{"compound": "gaseous c-C4H2F6", "system": "name: 1,1,2,2,3,3-hexafluorocyclobutane", "method": "ωB97M-V without VV10//ωB97X-D3(BJ)", "μ [D]": 2.24, "average static electronic dipole polarizability [Å3]": 7.63}
{"compound": "AlHI⁺ formation from gas-phase AlHI2 (e⁻ + AlHI2 → AlHI⁺ + I + 2e⁻)", "method": "ωB97M-V//ωB97X-D3(BJ)", "remark": "not checked against measurements", "thermochemical onset at 0 K [eV]": 10.50}
{"compound": "Si0.5Ge0.5(100)-(2×1), with one H on each dimer atom", "system": "reaction Ru(tmm)(CO)3 → Ru(tmm)(CO)2* + CO (Ru(tmm)(CO)3 = tricarbonyl(trimethylenemethane)ruthenium), 1.22 nm² cell, gas at 10 Pa", "method": "transition-state theory on optB88-vdW//r2SCAN+rVV10", "remark": "r2SCAN+rVV10 missed its lab check on sticking probabilities; one random arrangement of the alloy; with estimated vibrations", "log10 k_fwd (k_fwd in s⁻¹, adsorbed reactant) at 250 °C": -4.7}
{"compound": "clean Si(111)-(2×2) adatom reconstruction", "system": "neutral Ga atom on Si's site, 1.54 nm² supercell", "method": "HSE06-D3(BJ)//r2SCAN+rVV10", "remark": "r2SCAN+rVV10 missed its lab check; the reference has a trapped carrier, so it depends on that one's depth", "segregation energy from the sixth atomic layer to an adatom's place (negative if favourable) [eV]": -1.19, "segregation energy from the sixth atomic layer to the top atomic layer (a site that bears an adatom) (negative if favourable) [eV]": -0.83, "segregation energy from the sixth atomic layer to the top atomic layer (a threefold site) (negative if favourable) [eV]": -0.75, "segregation energy from the sixth atomic layer to the second atomic layer, negative if favourable [eV]": -0.46, "segregation energy from the sixth atomic layer to the third atomic layer, negative if favourable [eV]": -0.39}
{"compound": "fluorinated anatase TiO2(101), with 10.3 F per nm²", "system": "reaction Ti* + 4 F* + 2 Sn(acac)2(g) → Ti vacancy + TiF2(acac)2(g) + 2 SnF(acac)(g) at a top Ti atom (originally bonded to 4 O and 2 F), 1.16 nm² cell", "method": "ωB97M-V//r2SCAN+rVV10", "remark": "r2SCAN+rVV10 missed its lab check on which materials etch", "net reaction energy per atom removed [eV]": 3.12}
{"compound": "NH3 adsorbed on Si(100)-(2×1), with one F on each dimer atom", "system": "coverage 0.85 per nm², intact", "method": "r2SCAN+rVV10", "minimum nonbonded N(ads)···Si(surf) distance [Å]": 3.12, "largest Δr(N–H) upon adsorption [Å]": 0.001}
{"compound": "subsurface interstitial H under the Mo(110) surface", "system": "the most weakly bound atom of an adsorbed layer of 14.3 H atoms/nm² (8 per cell), with the others left on the surface, most stable site up to 2.15 Å deep", "method": "r2SCAN+rVV10 on rescaled rev-vdW-DF2 geometries", "remark": "the same calculation in rev-vdW-DF2 missed its lab check on pure metals", "energy referenced to hydrogen adsorbed on the surface [eV]": 1.11}
{"compound": "β-Si3N4(0001) surface terminated with 6.0 NH2 and 6.0 NH per nm²", "system": "band of the bend of CH bonded to two C and Hf (the 5th highest in wavenumber of 5 such; 3 modes per cell) at the reacting site after the step N-H* + HfCp(NMe2)3 → N-Hf(C5H5)(NMe2)2* + HNMe2, 1.5 nm² surface cell", "method": "DFT (PBEsol)", "remark": "not checked against measurements; the product may have lower forms; rough, from few k-points", "absolute IR intensity A per cell (E ∥ surface, both directions summed) [km/mol]": 160}
{"compound": "BCl3 on an a-SiO2 slab with surface densities of 2.1 trimethylsiloxy and 2.1 OH per nm²", "system": "coverage 0.69 per nm², reacted: split into BCH3Cl2 (with CH3 from the surface, unbound) and Cl (on Si), 1 B-Cl bond opened", "method": "r2SCAN+rVV10", "remark": "not checked against measurements; one small patch, and a learned potential made the glass; the surface is metastable, as it has a lower form; other products may be lower", "reactive adsorption energy from the gas (negative if exothermic) [eV]": -0.95}
{"compound": "Ti(CH3CH(CH3)OH)(CH3CH(CH3)O)(NH2) adsorbed on N/Ti-terminated TiN(100)", "method": "r2SCAN+rVV10//rev-vdW-DF2", "remark": "the same calculation in rev-vdW-DF2 missed its lab check", "formation energy referenced to solid Ti and gas-phase CH4, H2O, NH3 and H2 [eV]": 0.78}
{"compound": "the aqueous equilibrium [Ru(C3H4N2)(H2O)5]³⁺ ⇌ [Ru(C3H4N2)(OH)(H2O)4]²⁺ + H⁺", "system": "ligand, in any protonation state: imidazole", "method": "LC-ωPBE-D3(BJ)/SMD//B3LYP-D4 with no outer waters and a literature proton hydration energy", "remark": "the same calculation in ωB97M-V/SMD missed its lab check; the method's mean absolute error on like measurements is 4.1 log units", "acid dissociation constant (pKa) at 25 °C": -3.8}
{"compound": "reaction 3/2 TiSi(s) + SiH3Cl(g) → 5/4 TiSi2(s) + 1/4 TiCl4(g) + 3/2 H2(g)", "method": "optB88-vdW//rev-vdW-DF2", "remark": "this method missed its lab check, putting depositions too far uphill", "ΔE_elec of reaction [eV]": -0.21, "ΔrG at 200 °C, pi = 1 bar for every gas [eV]": -0.60, "ΔrG at 300 °C, pi = 1 bar for every gas [eV]": -0.66, "ΔrG at 400 °C, pi = 1 bar for every gas [eV]": -0.74}
{"compound": "aluminium nitride", "system": "N-site P, charge +3, spin 1/2, about C1 symmetry, nucleus: Al with 3 N at 1.83 to 1.85 Å and 1 P at 2.51 Å, 2.51 Å from the atom with the most spin", "method": "PBEsol on HSE06 geometries", "remark": "a lower, rearranged state exists; the isotropic part lacks core polarization", "isotropic ²⁷Al HFCC [MHz]": 6.29, "²⁷Al anisotropic hyperfine constant b (A∥ = a + 2b) [MHz]": 6.48}
{"compound": "low-density amorphous InGaZnO4 (4.75 g/cm³)", "system": "O atom (bonded to 1 In, 1 Ga and 1 Zn at 1.83 to 2.04 Å), no defects, quench #3", "method": "r2SCAN with semicore states", "remark": "such values missed their lab check; a learned potential made the glass", "C_Q (e²qQ/h) of ¹⁷O [MHz]": 5.01}
{"compound": "slab model of the orthorhombic Pca21 HfO2 (001) surface (free-standing, 6 cation layers)", "system": "polar axis ∥ c, H2O coverage of 2 per 26 Å² cell on each face, face signs from as-cut P", "method": "one-shot HSE06 on r2SCAN+rVV10 orbitals and geometries", "remark": "the same calculation in r2SCAN+rVV10 missed its lab check; the film left that phase as it relaxed, and what it became depends on the search; rough, as the bare film leaves this phase", "average adsorption energy E_ads per H2O molecule, referenced to the clean slab (negative if favourable) [eV]": -1.205}
{"compound": "adlayer of Cp on Sc/Si-terminated ScSi(010) (axes c < a < b)", "system": "supercell area of 1.6 nm²", "method": "r2SCAN+rVV10//rev-vdW-DF2", "remark": "not checked against measurements; a forced packing, past saturation", "average formation energy per adsorbate with respect to CH4 and H2 gases, 5.6 adsorbates/nm² [eV]": 6.01}